Calculated properties

r2SCAN with semicore states run on low-density amorphous structure of InGaZnO4 at 5.53 grams per cubic centimetre, In atom (bonded to 6 O at 2.11 to 2.23 Å), melt-quench model no. 3, without defects (remark: such values missed their lab check, which had only other elements; a learned potential made the glass) finished: quadrupole coupling C_Q of ¹¹⁵In = 208 MHz